K2MgCl2I2 [I4/mmm], at 1 GPa by DFT (r2SCAN) -> calculated band gap 4.46 eV
GdPd2Si2 [I4/mmm], -4.5% uniaxial strain along [001], other dimensions held by hybrid DFT (HSE06) -> calculated band gap 0.00 eV
BaYO6I [P312] by PBEsol+U -> calculated band gap 2.17 eV
ethanedinitrile [Pbca], +2% biaxial strain in (001), no Poisson relaxation by HSEsol -> calculated band gap 6.26 eV
Al2GaPAs2 [Imm2], +2.25% shear strain between [100] and [001] by HSE06+D3(BJ) -> calculated band gap 2.03 eV
MgZnSe2 [P3m1], +1.5% uniaxial strain parallel to [0001] by HSE06@PBE -> calculated band gap 2.58 eV
GaAl4As4Sb [Imm2] by DFT (r2SCAN) -> calculated band gap 1.30 eV
β-krypton(II) fluoride by HSE06+D3 -> calculated band gap 5.26 eV